Computed values

| formula | case | theory | remark | NQCC C_Q for ¹⁷O [MHz] | electric field gradient asymmetry parameter |
|---|---|---|---|---|---|
| non-crystalline Ga-Zn oxide of metal composition Ga:Zn = 1:1 | O atom (bonded to 2 Ga and 1 Zn at 1.83 to 2.01 Å), no defects, quench #8 | DFT-r2SCAN | such values missed their lab check; a learned potential made the glass | 5.14 | 0.57 |